First-principles data

crystal & space group & case & theory & remark & result \\
\hline
trigonal RbMgCrCl₆ & P312 & - & HLE16 & doubtful & directionally averaged hole effective mass (harmonic mean) 5.923 m_0 \\
CaAg2C2O6 & P-3 & - & r²SCAN+rVV10 & doubtful & directionally averaged hole effective mass (harmonic mean) 2.243 m_0 \\
NaAg3HfTe4 & P-43m & +0.8% uniaxial strain along [001] & DFT (PBEsol) & - & directionally averaged hole effective mass (harmonic mean) 0.459 m_0; total energy per atom referenced to zero strain 0.151 meV/atom; σ (uniaxial, tension positive) 0.237 GPa \\
monoclinic Cu₄Al₂InBS₈ & C2 & (001) biaxial strain, ε∥ = +1%, ε⊥ = 0 & SCAN & - & directionally averaged hole effective mass (harmonic mean) 0.914 m_0 \\
orthorhombic GaAl₃P₂Sb₂ & Amm2 & -3% [001] uniaxial strain & DFT (PBEsol) & - & directionally averaged hole effective mass (harmonic mean) 0.217 m_0; total energy per atom referenced to zero strain 4.525 meV/atom; σ (uniaxial, tension positive) -1.908 GPa \\
C5H5Cl3Hf & P21/m & at 1.5 GPa & DFT (LDA) & - & directionally averaged hole effective mass (harmonic mean) 2.915 m_0 \\
scheelite-type PbWO4 & I41/a & +1% uniaxial strain along [001] & DFT (LDA) & - & directionally averaged hole effective mass (harmonic mean) 1.557 m_0 \\
C12H14N4O2 & P21/c & at 6 GPa & r²SCAN+D3(BJ) & doubtful & directionally averaged hole effective mass (harmonic mean) 5.729 m_0 \\
cubic Cs₂LiRhF₆ & Fm-3m & - & optB88-vdW & doubtful & directionally averaged hole effective mass (harmonic mean) 8.751 m_0 \\
BaCaHgP2 & Cmc21 & - & AM05 & - & directionally averaged hole effective mass (harmonic mean) 0.236 m_0 \\
Cs2BiSbO4 & C2 & - & DFT (PBEsol) & - & directionally averaged hole effective mass (harmonic mean) 3.532 m_0 \\
orthorhombic BrI & Cmcm & -2% biaxial strain parallel to (001) & rSCAN & doubtful & directionally averaged hole effective mass (harmonic mean) 1.456 m_0 \\